First-principles data

compound	space group	system	theory	remark	result	experiment
Hf3PtZn2	P-3m1	-	r2SCAN+D3(BJ)-ATM	-	D(E) averaged from about 0.2 eV below to about 0.2 eV above EF 0.818 states/eV per atom	-
CdSn3Se4	P4/mmm	+1.5% shear strain between [100] and [001]	DFT (PBEsol)	-	D(E) averaged from about 0.2 eV below to about 0.2 eV above EF 0.122 states/eV per atom; strain-induced change in total energy 0.265 meV per atom; shear stress τ 0.225 GPa	-
orthorhombic La₂MgCa	Pmm2	-	DFT (PBEsol)	-	D(E) averaged from about 0.2 eV below to about 0.2 eV above EF 1.219 states/eV per atom; Fermi velocity averaged over the Fermi surface 2.916 10⁵ m/s; polycrystalline shear modulus in the Voigt-Reuss-Hill approximation 12.77 GPa; polycrystalline Young's modulus (Hill) 32.84 GPa; isotropically averaged Drude plasma energy 3.633 eV; ρ0λ averaged over transport directions 14.90 10⁻¹⁶ Ω m²	-
monoclinic InBa₂Si₃	Cm	cell parameters taken from Ba₂InGa₃	BEEF-vdW	-	D(E) averaged from about 0.2 eV below to about 0.2 eV above EF 0.546 states/eV per atom	-
La2Ni2SiAs	P-6m2	-	r2SCAN meta-GGA	-	D(E) averaged from about 0.2 eV below to about 0.2 eV above EF 0.562 states/eV per atom; isotropically averaged Drude plasma energy 2.980 eV; ωp (basal plane) 3.617 eV; intraband plasma frequency ωp (E ∥ c) 0.695 eV; ρ0λ averaged over transport directions 26.42 10⁻¹⁶ Ω m²; in-plane ρλ product 17.93 10⁻¹⁶ Ω m²	-
orthorhombic Cu₃Ir	Pmmm	-	r2SCAN meta-GGA	-	D(E) averaged from about 0.2 eV below to about 0.2 eV above EF 0.647 states/eV per atom; Fermi velocity averaged over the Fermi surface 4.838 10⁵ m/s; isotropically averaged Drude plasma energy 6.418 eV; ρ0λ averaged over transport directions 7.223 10⁻¹⁶ Ω m²	-
infinite-layer CuSrO₂	P4/mmm	+1.2% uniaxial strain parallel to [110]	HISS	-	D(E) averaged from about 0.2 eV below to about 0.2 eV above EF 0.136 states/eV per atom	-
hexagonal CrS (chromium(II) sulfide)	P6₃/mmc	cell parameters taken from CrSe	LDA (VWN)	-	D(E) averaged from about 0.2 eV below to about 0.2 eV above EF 0.551 states/eV per atom; Fermi velocity averaged over the Fermi surface 2.682 10⁵ m/s; degree of spin polarisation around EF 66.53 %; largest local magnetic moment (spin contribution) 3.642 μB	unstrained CrS (monoclinic, C2/c): ordered moment = 3.4 μB (for Cr, neutron diffraction)
LaCr2Si2C	P4/mmm	-0.5% uniaxial strain along [001]	HSE06 hybrid DFT	-	D(E) averaged from about 0.2 eV below to about 0.2 eV above EF 0.299 states/eV per atom; strain-induced change in total energy 0.359 meV per atom; uniaxial tensile stress (negative in compression) -1.543 GPa	-
CaAg2	Imma	-1.5% biaxial strain in the (010) plane	DFT-LDA	-	D(E) averaged from about 0.2 eV below to about 0.2 eV above EF 0.371 states/eV per atom; strain-induced change in total energy 4.660 meV per atom; mean biaxial stress (tension positive) -2.446 GPa	-
tetragonal WSi	P4/nmm	-	GW (G₀W₀@PBEsol)	-	D(E) averaged from about 0.2 eV below to about 0.2 eV above EF 0.238 states/eV per atom; Fermi velocity averaged over the Fermi surface 4.949 10⁵ m/s	-
tetragonal Mo₅V₂Ta	I4/mmm	-	DFT (PBEsol)	-	D(E) averaged from about 0.2 eV below to about 0.2 eV above EF 0.547 states/eV per atom; polycrystalline shear modulus in the Voigt-Reuss-Hill approximation 100.5 GPa; polycrystalline Young's modulus (Hill) 266.2 GPa; elastic stiffness constant C11 374.9 GPa; elastic stiffness constant C12 218.8 GPa; elastic stiffness constant C13 159.7 GPa	-
tetragonal Ru₂Nd₂GeSi	P4mm	under an applied pressure of 4 GPa	LDA (VWN)	-	D(E) averaged from about 0.2 eV below to about 0.2 eV above EF 4.084 states/eV per atom; degree of spin polarisation around EF 82.53 %; largest local magnetic moment (spin contribution) 3.301 μB	-
monoclinic MoZrS₄	Pm	-1.5% (001) biaxial strain	rVV10	-	D(E) averaged from about 0.2 eV below to about 0.2 eV above EF 0.630 states/eV per atom; strain-induced change in total energy 5.677 meV per atom; mean biaxial stress (tension positive) -3.068 GPa	-
cubic IrWTa₂	Fm-3m	-	M06-SX	-	D(E) averaged from about 0.2 eV below to about 0.2 eV above EF 0.482 states/eV per atom; Fermi velocity averaged over the Fermi surface 6.399 10⁵ m/s	-
cubic NiTaSi	F-43m	under an applied pressure of 5 GPa	AM05	-	D(E) averaged from about 0.2 eV below to about 0.2 eV above EF 0.722 states/eV per atom; Fermi velocity averaged over the Fermi surface 3.914 10⁵ m/s	-
monoclinic HgCu₂GeTe₂SSe	Cm	-	DFT (PBEsol)	-	D(E) averaged from about 0.2 eV below to about 0.2 eV above EF 0.099 states/eV per atom	-
tetragonal AgRuBa₂C	P4/mmm	-	optB88-vdW	doubtful	D(E) averaged from about 0.2 eV below to about 0.2 eV above EF 0.597 states/eV per atom	-
tetragonal AlRhRuTa	I-4m2	-	vdW-DF3-opt2	-	D(E) averaged from about 0.2 eV below to about 0.2 eV above EF 0.332 states/eV per atom; Fermi velocity averaged over the Fermi surface 5.576 10⁵ m/s	-
hexagonal Ti₂CN	P6₃/mmc	-	rSCAN	-	D(E) averaged from about 0.2 eV below to about 0.2 eV above EF 0.375 states/eV per atom	-
trigonal MoCaAsO₆	P312	cell parameters taken from BaMoAsO₆	PBEsol+U	-	D(E) averaged from about 0.2 eV below to about 0.2 eV above EF 0.302 states/eV per atom	-
TaW	P4/nmm	-	HSE06 hybrid DFT	-	D(E) averaged from about 0.2 eV below to about 0.2 eV above EF 0.503 states/eV per atom; Fermi velocity averaged over the Fermi surface 8.455 10⁵ m/s	-
orthorhombic OsMn₂Si	Pmmm	+1.2% (100) biaxial strain	PBEsol+SOC	doubtful	D(E) averaged from about 0.2 eV below to about 0.2 eV above EF 0.548 states/eV per atom; largest local magnetic moment (spin contribution) 2.699 μB; maximum on-site orbital magnetic moment (absolute value) 0.044 μB	-
tetragonal Pd₃Fe₂Mn	P4/mmm	cell parameters taken from MnFe₂Co₃	HSE06 hybrid DFT	-	D(E) averaged from about 0.2 eV below to about 0.2 eV above EF 0.414 states/eV per atom; degree of spin polarisation around EF -54.79 %; largest local magnetic moment (spin contribution) 4.193 μB	-